## chalcopyrite GaAlAs2
r²SCAN results
remark: without LO-TO splitting
top optical phonon: 366 cm⁻¹

## LaAu3In4 (P4/mmm, tetragonal)
PBEsol + SOC results
resistivity at 300 K (a): 17 μΩ cm
resistivity at 300 K (c): 56 μΩ cm

## CaHfF6 (Fm-3m)
r²SCAN results
electronic permittivity: 1.88
ionic permittivity: 3.29
refractive index: 1.37
birefringence: 0.000
reflectance below the gap: 0.024
electronic polarisability: 8.30 Å³ per formula unit

## Rb2PtSe2 (Immm, orthorhombic)
r²SCAN and r²SCAN+rVV10 results
highest polar longitudinal frequency: 230 cm-1